DFT results

Calculations on TlCd(NO2)3 (space group No. 146) with r2SCAN meta-GGA yield an average phonon frequency of the Tl atoms of 37 1/cm, an average phonon frequency of the Cd atoms of 114 1/cm, an average phonon frequency of the N atoms of 709 1/cm and an average phonon frequency of the O atoms of 422 1/cm.